crystal & case & theory & remark & Gibbs free energy of reaction at 25 °C with the byproduct released to the gas phase and each gas at 1 bar [eV] & Gibbs free energy of reaction at 400 °C with the byproduct released to the gas phase and each gas at 1 bar [eV] & Gibbs free energy of reaction at 900 °C with the byproduct released to the gas phase and each gas at 1 bar [eV] \\
\hline
amorphous carbon-doped silicon oxide (SiCOH) with a methyl/Si molar ratio of one third (represented by Si30C10O55H30) & reaction Si-CH3 + HBr → Si-Br + CH4 of one molecule with one Si-CH3 bond, scission of a representative 1.83 Å bond, with 3 O and 1 C around the attacked silicon and 3 H and 1 Si around the leaving carbon, whose other bonds lie 109°, 111° and 112° from it & r²SCAN+rVV10 & this method missed its lab check on reaction energies; the glass is a bond-switching model & -0.81 & -0.78 & -0.70 \\